- potassium trivanadate (space group P2₁/m, no. 11), Ba_K center, 1 of 4 replaced: vdW-DF-C09 (remark: doubtful: it includes the strain energy of another functional's geometry) substitution energy -3.13 eV
- niobium telluride Nb₃Te₄ (space group P6₃/m, no. 176), S_Te center (6-fold site), 1 of 16 replaced: WC (remark: doubtful: it includes the strain energy of another functional's geometry) substitution energy -1.35 eV
- cinnabar-type mercury(II) selenide, Ir_Hg center, 1 of 12 replaced: r2SCAN+D3(BJ) (remark: doubtful: it includes the strain energy of another functional's geometry) substitution energy 1.38 eV
- intermetallic PtPdNi₆ (space group P4/mmm, no. 123), Mn_Pd center, 1 of 4 replaced: PBEsol substitution energy -0.26 eV
- ordered NbAs₀.₅P₀.₅ (space group C2, no. 5), Ta_Nb center (site 5 of 5), 1 of 16 replaced: r2SCAN+D3(BJ)-ATM+SOC (remark: doubtful: it includes the strain energy of another functional's geometry) substitution energy 0.24 eV
- Cd2HgZnS4 (space group Pm), In substituting for Hg, 1 in 4: r2SCAN+D3(BJ)-ATM (remark: doubtful: it includes the strain energy of another functional's geometry) substitution energy -0.23 eV
- Ga₂Al₄As₅Sb (space group R3, no. 146), Zn_Ga center (next to 4 As), 1 of 8 replaced: r2SCAN+rVV10 substitution energy 0.79 eV
- Pb5Se2Te3 (space group Fmmm), Au substituting for Pb (next to 5 Se and 1 Te), 1 in 15: HSE06 (remark: doubtful: it includes the strain energy of another functional's geometry) substitution energy 1.96 eV